Q: What does DFT (PBEsol) give for PdCu6Ge (space group P-6m2, No. 187) (remark: without LO-TO splitting)?
A: The highest optical phonon frequency at Γ is 250 1/cm.

Q: What does DFT-LDA give for HfPtNiZn (space group F-43m, No. 216) (remark: without LO-TO splitting)?
A: The highest optical phonon frequency at Γ is 172 1/cm.

Q: What does r2SCAN meta-GGA give for Sn2Si2CGe3 (space group Amm2) (-4.5% uniaxial strain along [001])?
A: The energy relative to the unstrained structure is 12.10 meV/atom and the uniaxial normal stress (compression negative) is -3.766 GPa.

Task: estimate the AM05 result for MgCd3Hg2S6 (space group P3m1).
Answer: formation energy -0.55 eV/atom